Simulation summary

When orthorhombic AlAuZr (Pnma, orthorhombic) is calculated with r2SCAN meta-GGA, the largest atomic moment is 0.28 μB, the magnetisation is 0.11 T, the size of the spin polarisation at Fermi level is 20 % and the lead of parallel spins over the best other order is 8 meV per magnetic atom.

When Ho2CrO6 (C2/c) is calculated with r2SCAN meta-GGA, the formation energy is -3.04 eV per atom.

We ran r2SCAN meta-GGA on tetragonal K₄O₃ (I4/mcm, tetragonal) and found that its density is 2.40 g/cm³, its energy above competing phases is 21 meV/atom and its cohesive energy is 2.86 eV/atom.

When Heusler SnTiFe₂ (Fm-3m, cubic) is calculated with r2SCAN+rVV10, the formation energy is -0.14 eV per atom.

When cubic TlRbCl₂ (Fm-3m, cubic) is calculated with DD-r2SCANH with spin-orbit coupling, the calculated band gap is 5.69 eV.

We ran r2SCAN meta-GGA on tetragonal PdRhZr₄ (I422, tetragonal) and found that its lowest plasma frequency of any direction is 3.09 eV, its highest plasma frequency of any direction is 3.25 eV, its root-mean-square Fermi velocity is 2.61 10⁵ m/s, its resistivity times mean free path is 14.1 10⁻¹⁶ Ω m², its resistivity times mean free path, along the best axis is 14.0 10⁻¹⁶ Ω m² and its resistivity times mean free path, along the worst axis is 14.3 10⁻¹⁶ Ω m².

When Nb2Sn (Cmcm) is calculated with r2SCAN meta-GGA, the density is 8.83 g/cm³, the energy above competing phases is 33 meV/atom, the cohesive energy is 5.52 eV/atom and the states at Fermi level is 0.58 per eV per atom.

We ran r2SCAN meta-GGA on orthorhombic ZrPbS₃ (Pnma, orthorhombic) and found that its calculated band gap is 1.59 eV.

We ran r2SCAN+rVV10 on defect chalcopyrite Ga₂CdTe₄ and found that its formation energy is -0.44 eV per atom.

When trigonal Rb₆OSe₂ (P-3m1, trigonal) is calculated with HSE06+D3, the formation energy is -1.21 eV per atom.

When monoclinic FeCoLa₂O₆ (C2/m, monoclinic) is calculated with r2SCAN+U, the mean electron effective mass is 1.19 electron masses.

When tetragonal Ga₃K (I-4m2, tetragonal) is calculated with r2SCAN meta-GGA, the calculated Kane energy of the transition across the least direct gap is 0.28 eV and the calculated height of the onset of absorption above the band gap is 0.11 eV.

When CsCl-type CsF (Pm-3m) is calculated with r2SCAN+rVV10, the density is 5.42 g/cm³, the energy above competing phases is 50 meV/atom and the cohesive energy is 3.70 eV/atom. In the lab, CsF (Fm-3m) shows a density of 4.64 g/cm³ (single crystal) and a cohesive energy of 3.6 eV per atom (from formation heats).

We ran r2SCAN meta-GGA on rhombohedral Y₃AsS₂ (R-3m, rhombohedral) and found that its formation energy is -2.05 eV per atom.

We ran DD-RSH-CAM with spin-orbit coupling on tetragonal AlTlSe₂ (I4/mcm, tetragonal) and found that its calculated excess of the least direct gap over the band gap by DD-RSH-CAM is 0.05 eV.

When RbB2F7 (C2) is calculated with r2SCAN+rVV10 (remark: without LO-TO splitting), the highest zone-center phonon frequency is 1231 cm⁻¹.

We ran r2SCAN+rVV10 on orthorhombic HgGeSe₃ (C222, orthorhombic) and found that its mean electron effective mass is 0.15 electron masses.

When orthorhombic Al₂AuMg₃ (Pmma, orthorhombic) is calculated with DFT (PBEsol), the volume is 18.3 Å³ per atom.

When cubic YLi₂CsF₆ (Fm-3m, cubic) is calculated with HSE06 hybrid DFT (remark: without LO-TO splitting), the highest zone-center phonon frequency is 452 cm⁻¹.

When monoclinic Zr₂Li₆O₇ (C2/c, monoclinic) is calculated with r2SCAN meta-GGA, the formation energy is -2.78 eV per atom.

We ran DFT (PBEsol) on BaAgCu3Se3 (Cmcm) (element: Cu) and found that its lowest frequency by PBEsol among the optical phonons at the zone's centre and the waves that double the cell is 15 cm⁻¹.

When monoclinic V₂BaTl₄O₈ (Cm, monoclinic) is calculated with r2SCAN+rVV10, the formation energy is -2.08 eV per atom.

When trigonal SnInSbO₆ (P312, trigonal) is calculated with HSE06 hybrid DFT, the calculated band gap is 2.41 eV.

When monoclinic AgC₂O₂ (C2/m, monoclinic) is calculated with r2SCAN meta-GGA, the formation energy is -0.38 eV per atom.